DFT results

gaseous NbCl4(NEtMe)⁺ (doublet, cation of: tetrachloro(ethylmethylamido)niobium) was studied in ωB97X-D3(BJ) (remark: the ion is at best metastable), where its zero-point energy equals 3.152 eV.